Simulation summary

Q: What does WC give for NbZrGe2As2 (P4mm)?
A: The density of states within about 0.2 eV of the Fermi level is 0.256 states/eV per atom.

Task: estimate the HSE result for TaZnGaGe (I-4m2).
Answer: density of states within about 0.2 eV of the Fermi level 0.303 states/eV per atom, mean Fermi velocity 4.712 10⁵ m/s, shear modulus (Hill average) 81.60 GPa, Young's modulus (Hill average) 204.9 GPa, elastic constant C11 245.4 GPa and elastic constant C12 136.1 GPa

Q: What does HSE give for AlNb2C2 (Immm) (lattice fixed to that of ZrNb2C2)?
A: The density of states within about 0.2 eV of the Fermi level is 0.392 states/eV per atom.

Task: estimate the r²SCAN result for Ru5Ge (P-3m1) (lattice fixed to that of Fe5Ge).
Answer: density of states within about 0.2 eV of the Fermi level 0.912 states/eV per atom